Q: What does LDA give for strontium platinum oxide (SrPt2O6) (P-31m)?
A: The N(E) within ~0.4 eV of EF is 0.807 states/eV per atom.

Task: estimate the HSE06 result for Ni8In2Bi (P4/mmm).
Answer: N(E) within ~0.4 eV of EF 0.527 states/eV per atom

Task: estimate the r2SCAN+SOC result for substitutional Pd on the Au site (Pd_{Au}) in WPt6Au intermetallic (P4/mmm) (sublattice concentration 1/4).
Answer: N(E) within ~0.4 eV of EF 0.725 states/eV per atom

Task: estimate the BEEF-vdW result for a neutral Fe vacancy (V_{Fe}) (site 1 of 4) in Fe13Co3 intermetallic (P4/mmm) (periodic cell with 32 atoms).
Answer: N(E) within ~0.4 eV of EF 0.719 states/eV per atom, electron spin polarization in an energy window around EF -19.15 % and max. atomic spin moment ms 2.691 μB

Task: estimate the PBEsol result for a neutral Ta-on-W antisite (site 2 of 2) in Ti2TaW2N5 (P3m1) (40-atom cell).
Answer: N(E) within ~0.4 eV of EF 0.410 states/eV per atom

Task: estimate the r2SCAN+SOC result for Nb substituting for Zr in ZrIr5P (P4/mmm) (1 in 4).
Answer: N(E) within ~0.4 eV of EF 0.513 states/eV per atom

Task: estimate the HSE06 result for CaAu6Zn6 (C2/m).
Answer: N(E) within ~0.4 eV of EF 0.246 states/eV per atom

Q: What does rev-vdW-DF2 give for Sr2Ag4Zn3In intermetallic (P-4m2)?
A: The N(E) within ~0.4 eV of EF is 0.470 states/eV per atom.

Q: What does PBEsol give for a neutral C antisite on the N site (C_{N}) (next to 2 Cr and 4 Ti) in Ti4CrCN4 (C2/m) (periodic cell with 30 atoms) (remark: not the ground state)?
A: The N(E) within ~0.4 eV of EF is 0.416 states/eV per atom, the electron spin polarization in an energy window around EF is 0.04 %, the total spin moment per cell is 3.988 μB and the max. atomic spin moment ms is 1.719 μB.

Q: What does r2SCAN give for substitutional Zn on the Ga site (Zn_{Ga}) in MnGa2SbO8 (Cmmm) (sublattice concentration 1/4)?
A: The N(E) within ~0.4 eV of EF is 0.378 states/eV per atom, the electron spin polarization in an energy window around EF is 69.66 %, the total spin moment per cell is 3.008 μB and the max. atomic spin moment ms is 2.378 μB.

Q: What does HSE12 give for substitutional Fe on the Pd site (Fe_{Pd}) in PdIn intermetallic (Pm-3m) (12.5% Fe-doped)?
A: The N(E) within ~0.4 eV of EF is 0.274 states/eV per atom, the electron spin polarization in an energy window around EF is -5.32 % and the max. atomic spin moment ms is 3.022 μB.

Q: What does PBEsol give for substitutional Na on the Pd site (Na_{Pd}) in CsCl-type MnPd (sublattice concentration 1/16)?
A: The N(E) within ~0.4 eV of EF is 0.651 states/eV per atom and the total spin moment per cell is 0.000 μB.

Q: What does AM05 give for strontium lanthanum scandium selenide (Sr3La3ScSe8) (R-3m)?
A: The N(E) within ~0.4 eV of EF is 0.378 states/eV per atom.

Task: estimate the PBEsol result for a neutral Cu-on-Sn antisite in Ni3AgCu2Sn2 (P-4m2) (32-atom cell).
Answer: N(E) within ~0.4 eV of EF 0.505 states/eV per atom

Q: What does vdW-DF2 give for a neutral C interstitial in Ca2Cu4ZnGe3 (P-4m2) (30-atom cell)?
A: The N(E) within ~0.4 eV of EF is 0.377 states/eV per atom.

Q: What does r2SCAN give for substitutional Co on the Fe site (Co_{Fe}) in MnFe2Ga3 intermetallic (Cmmm) (sublattice concentration 1/12)?
A: The N(E) within ~0.4 eV of EF is 0.391 states/eV per atom, the electron spin polarization in an energy window around EF is 3.45 %, the total spin moment per cell is 0.571 μB and the max. atomic spin moment ms is 3.369 μB.